Ca2MnI6 [P-31m], sheet, 2 layers by PBEsol+DMFT → largest local d moment surviving at long times in the paramagnet 4.875 μ_B, maximum instantaneous local moment of a d shell 4.888 μ_B
ordered KTe₀.₅Se₁.₅ [P2₁/c, monoclinic], (001)-oriented surface, 18.8 Å film by HSE06 → average nearest-neighbor distance 2.765 Å, slab thickness between the outermost nuclei 17.95 Å, shortest interatomic distance d_min 2.459 Å
BeCd₂SeTe₂ [Imm2, orthorhombic], (100)-oriented surface, 8.4 Å film by TASK → ionization potential (IP) 5.40 eV
HfPdAs [P-62m] by rev-vdW-DF2 → DOS within ~0.2 eV of EF 0.590 states/eV per atom